DFT-PBEsol gives the (1 0 0) surface of ZrPtSi2 [#31] (4.1 Å thick film) an average nearest-neighbor distance ⟨d_NN⟩ of 2.499 angstrom, a film thickness t from the outermost nuclear positions of 2.285 angstrom and a minimum nearest-neighbour distance of 2.416 angstrom.

DFT-PBEsol predicts that the (110) surface of PtS2 [Pa-3] (10.3 Å film) has an average nearest-neighbor distance ⟨d_NN⟩ of 2.294 angstrom, a film thickness t from the outermost nuclear positions of 10.01 angstrom and a minimum nearest-neighbour distance of 2.114 angstrom.

DFT-PBEsol predicts that the (1 0 0) surface of matlockite-type PbFBr (6.2 Å thick film) has an average nearest-neighbor distance ⟨d_NN⟩ of 2.619 angstrom, a film thickness t from the outermost nuclear positions of 4.248 angstrom and a minimum nearest-neighbour distance of 2.296 angstrom.

DFT-r2SCAN predicts that the (11-20) surface of ScY2AlO6 [#187] (7.1 Å thick film) has an average nearest-neighbor distance ⟨d_NN⟩ of 1.964 angstrom, a film thickness t from the outermost nuclear positions of 5.427 angstrom and a minimum nearest-neighbour distance of 1.761 angstrom.

DFT-PBEsol predicts that the (010) surface of Ta2VC3 [Immm] (6.5 Å film) has an average nearest-neighbor distance ⟨d_NN⟩ of 2.096 angstrom, a film thickness t from the outermost nuclear positions of 4.489 angstrom and a minimum nearest-neighbour distance of 1.969 angstrom.

DFT-PBE gives the (10-10) surface of Ti3CN2 [#164] (10.5 Å thick film) an average nearest-neighbor distance ⟨d_NN⟩ of 2.024 angstrom, a film thickness t from the outermost nuclear positions of 9.240 angstrom and a minimum nearest-neighbour distance of 1.896 angstrom.

DFT-PBE gives the (11-20) surface of PtTe [R-3m] (4.0 Å film) an average nearest-neighbor distance ⟨d_NN⟩ of 2.495 angstrom, a film thickness t from the outermost nuclear positions of 2.051 angstrom and a minimum nearest-neighbour distance of 2.495 angstrom.

PBE+D3(BJ) gives a sheet of ReSTe [P63mc] (2 layers) an average nearest-neighbor distance ⟨d_NN⟩ of 2.502 angstrom, an out-of-plane distance between the outermost atoms of 10.18 angstrom and an average spacing between neighboring layers of 6.634 angstrom.

DFT-PBEsol gives the (10-11) surface of PdNi4 [#166] (8.8 Å thick film) an average nearest-neighbor distance ⟨d_NN⟩ of 2.404 angstrom, a film thickness t from the outermost nuclear positions of 7.731 angstrom and a minimum nearest-neighbour distance of 2.347 angstrom.

DFT-PBEsol gives the (1 1 0) surface of Heusler CrFe2Al (5.9 Å thick film) (remark: doubtful) an average nearest-neighbor distance ⟨d_NN⟩ of 2.392 angstrom, a film thickness t from the outermost nuclear positions of 4.546 angstrom and a minimum nearest-neighbour distance of 2.367 angstrom.

DFT-PBEsol gives the (11-20) surface of ordered Hg0.5Zn0.5S0.5Se0.5 [#160] (8.1 Å thick film) an average nearest-neighbor distance ⟨d_NN⟩ of 2.365 angstrom, a film thickness t from the outermost nuclear positions of 6.667 angstrom and a minimum nearest-neighbour distance of 2.257 angstrom.

DFT-PBEsol gives a (110)-oriented slab of AlSb (aluminium antimonide) (~9 Å thick, outermost Sb replaced by P) an average nearest-neighbor distance ⟨d_NN⟩ of 2.449 angstrom, an out-of-plane distance between the outermost atoms of 6.222 angstrom and a nearest-neighbour separation between a substitutional atom and the host film of 2.347 angstrom.